Crystal & Space group & Functional & B$_{0}$ [GPa] \\
\hline
TaW2N & P4/nmm & r2SCAN & 334 \\
Ru3RhSi4 & Im-3m & r2SCAN & 269 \\
PtRh$_{5}$Hf$_{2}$B & I4mm, tetragonal & r2SCAN & 247 \\
CsRbPbSnBi2 & P212121 & r2SCAN & 9 \\
AlMo$_{3}$Nb$_{3}$Si & R3, rhombohedral & r2SCAN & 212 \\
Sr4HgCdSn2 & R-3m & r2SCAN & 32 \\
Sb2O2ClF & P-1 & r2SCAN+rVV10 & 25 \\
CsTlBr3 & Fm-3m & r2SCAN+rVV10 & 20 \\
In$_{2}$HgSe$_{3}$Br$_{2}$ & C2, monoclinic & r2SCAN+rVV10 & 21 \\
SrNi2Ge & P63/mmc & PBEsol & 80 \\
ordered W$_{0.5}$Mo$_{0.5}$S$_{2}$ & P$\bar{3}$m1, trigonal & r2SCAN+rVV10 & 59 \\
WAuCuTe$_{4}$ & P$\bar{4}$2c, tetragonal & r2SCAN & 23 \\